Calculated properties

BeSi4O9 (C2); HSE; least vertical distance from the electrons' band to the next, near its edge, in HSE06, up to 5 eV: 1.51 eV